First-principles data

A Ga atom (bonded to 5 O at 1.85 to 2.10 Å) in amorphous indium gallium zinc oxide with an atomic ratio of In:Ga:Zn = 1:3:2 (pristine, quenched model 4) was studied in r2SCAN with semicore states (remark: such values missed their lab check; a learned potential made the glass), where its C_Q(⁷¹Ga) equals -18.5 MHz. Hg incorporated on the Ga sublattice in GaN (most stable configuration of each charge state) was studied in HSE06 (remark: not checked against measurements), where its change in defect formation energy at -1.5% volumetric strain under hydrostatic deformation, charge state +1, Fermi level at the VBM equals 196 meV, its change in defect formation energy at +1.5% volumetric strain under hydrostatic deformation, charge state +1, Fermi level at the VBM equals -193 meV, its strain-induced shift in formation energy under -2% in-plane biaxial strain on (001), q = +1, E_F = E_VBM equals 510 meV, its strain-induced shift in formation energy under +2% in-plane biaxial strain on (001), q = +1, E_F = E_VBM equals -375 meV, its E_form(ε = -1%) − E_form(ε = 0), uniaxial σ ∥ [100], q = +1, E_F = E_V, lowest-energy orientation equals 88 meV and its E_form(ε = +1%) − E_form(ε = 0), uniaxial σ ∥ [100], q = +1, E_F = E_V, lowest-energy orientation equals -98 meV. the gas-phase reaction SnCl3(OtBu) → SnCl3(OH) + Me2C=CH2 was studied in ωB97M(2)//PBE0-D3(BJ) (remark: not checked against measurements), where its ΔH(298 K) of reaction equals 71.3 kJ mol⁻¹. Within transition-state theory on optB88-vdW//r2SCAN+rVV10, RuO4 adsorbed on α-cristobalite SiO2(101) with 4.9 NH2 per nm² (1.63 nm² cell) (remark: not checked against measurements; the slab has a lower form; the surface is metastable, as it has a lower form) is found to have an Arrhenius activation energy E_a,des for desorption of the intact molecule, T = 250 °C of 0.39 eV, a log10 of the molecular desorption rate constant in s⁻¹ at 150 °C of 11.0, a log10 of the molecular desorption rate constant in s⁻¹ at 250 °C of 11.9, a log10 of the molecular desorption rate constant in s⁻¹ at 350 °C of 12.5 and a log10 of the molecular desorption rate constant in s⁻¹ at 450 °C of 12.9.